[r2SCAN+rVV10] amorphous AlO0.75N0.5 (remark: a learned potential made the glass): mean Born effective charge of aluminum = 2.66 e, mean Born effective charge of nitrogen = -2.29 e, mean Born effective charge of oxygen = -2.01 e